Simulation summary

r2SCAN+U run on YBiCr2O8 (yttrium bismuth chromium oxide) [F222, No. 22] finished: electron occupation of the 3d subshell per chromium atom = 3.9, mean energy of the filled chromium 3d states measured from the valence band edge = -5.08 eV, electron occupation of the 2p subshell per oxygen atom = 4.8, mean energy of the filled oxygen 2p states measured from the valence band edge = -4.32 eV
r2SCAN+rVV10 run on SrSnSe2 (strontium tin selenide) [Cm, No. 8] finished: electron occupation of the 5s subshell per tin atom = 1.9, mean energy of the filled tin 5s states measured from the valence band edge = -6.17 eV, electron occupation of the 5p subshell per tin atom = 1.8, electron occupation of the 4p subshell per selenium atom = 4.9, mean energy of the filled selenium 4p states measured from the valence band edge = -2.92 eV
r2SCAN run on TiVGa2 [P4/mmm] finished: electron occupation of the 3d subshell per titanium atom = 3.0, titanium 3d band centre (filled states only, Fermi level at zero) = -1.55 eV, electron occupation of the 3d subshell per vanadium atom = 3.9, vanadium 3d band centre (filled states only, Fermi level at zero) = -1.93 eV, electron occupation of the 4s subshell per gallium atom = 1.1, gallium 4s band centre (filled states only, Fermi level at zero) = -7.29 eV
r2SCAN run on La2HfCo9 intermetallic [R-3m, No. 166] finished: electron occupation of the 5d subshell per lanthanum atom = 2.7, lanthanum 5d band centre (filled states only, Fermi level at zero) = -2.54 eV, electron occupation of the 4f subshell per lanthanum atom = 0.3, lanthanum 4f band centre (filled states only, Fermi level at zero) = -1.55 eV, electron occupation of the 5d subshell per hafnium atom = 3.0, hafnium 5d band centre (filled states only, Fermi level at zero) = -2.77 eV
r2SCAN run on Ta3Cr8Ga intermetallic [P3m1, No. 156] finished: electron occupation of the 5d subshell per tantalum atom = 3.9, tantalum 5d band centre (filled states only, Fermi level at zero) = -2.32 eV, electron occupation of the 3d subshell per chromium atom = 5.2, chromium 3d band centre (filled states only, Fermi level at zero) = -1.98 eV, electron occupation of the 4s subshell per gallium atom = 1.1, gallium 4s band centre (filled states only, Fermi level at zero) = -7.45 eV
r2SCAN run on Y6In2C (yttrium indium carbide) [Fm-3m, No. 225] finished: electron occupation of the 2p subshell per carbon atom = 3.3, carbon 2p band centre (filled states only, Fermi level at zero) = -2.89 eV
r2SCAN run on MgHfCuAu intermetallic [F-43m, No. 216] finished: electron occupation of the 5d subshell per hafnium atom = 3.5, hafnium 5d band centre (filled states only, Fermi level at zero) = -2.42 eV, electron occupation of the 3d subshell per copper atom = 9.7, copper 3d band centre (filled states only, Fermi level at zero) = -3.12 eV, electron occupation of the 5d subshell per gold atom = 9.5, gold 5d band centre (filled states only, Fermi level at zero) = -5.58 eV
r2SCAN+rVV10 run on H1 I1 Te1 U1 [R3m, No. 160] finished: electron occupation of the 6d subshell per uranium atom = 2.6, electron occupation of the 5f subshell per uranium atom = 2.9, uranium 5f band centre (filled states only, Fermi level at zero) = -0.76 eV, electron occupation of the 1s subshell per hydrogen atom = 1.0, hydrogen 1s band centre (filled states only, Fermi level at zero) = -4.06 eV, electron occupation of the 5s subshell per tellurium atom = 1.7